Calculated properties

Si dangling bond backed by three C near the nitrided SiO₂/4H-SiC interface on the polar faces, 0.7 Å into the 4H-SiC from interface 1, the Si face, (0001), of 4H-SiC against nitrided SiO2, total charge +1, reaction: Si-H → bare Si + H on a nearby anion by HSE06 + transition-state theory with a kT/h prefactor (remark: one path at one site in one model; this method missed its lab check) => log10 kr (s⁻¹, ZPE-corrected, T = 125 °C) 3.0, log10 kr (s⁻¹, ZPE-corrected, T = 400 °C) 7.3
a regular Si-O bond near the interface of SiO2 on relaxed Si0.25Ge0.75(001), 0.4 Å into the Si0.25Ge0.75 from interface 1, total charge 0, reaction: Si-O + H2 → Si-H + H-O by HSE06 + transition-state theory with a kT/h prefactor (remark: one path at one site in one model; the products have a lower arrangement; not checked against measurements) => log10 kr (s⁻¹, ZPE-corrected, T = 125 °C) 3.4, log10 kr (s⁻¹, ZPE-corrected, T = 400 °C) 7.5
an O vacancy near the interface of SiO2 on Si(001) (model 3), 5.7 Å into the amorphous SiO2 from interface 1, total charge 0, reaction: Si-Si + a free H atom → Si• + H-Si, or a bridge of H by LC-ωPBE + transition-state theory with a kT/h prefactor (remark: one path at one site in one model; not checked against measurements) => log10 kr (s⁻¹, ZPE-corrected, T = 125 °C) -13.0, log10 kr (s⁻¹, ZPE-corrected, T = 400 °C) -2.2
threefold-coordinated Si atom with one dangling bond and three O neighbours, near the interface between SiO₂ and Si₀.₅Ge₀.₅(001) strained to the Si lattice, 3.6 Å into the amorphous SiO2 from interface 2, total charge 0, reaction: Si-H + HCl → Si-Cl + H2 by HSE06 + transition-state theory with a kT/h prefactor (remark: one path at one site in one model; the products have a lower arrangement; not checked against measurements) => log10 kr (s⁻¹, ZPE-corrected, T = 125 °C) -13.0, log10 kr (s⁻¹, ZPE-corrected, T = 400 °C) -2.2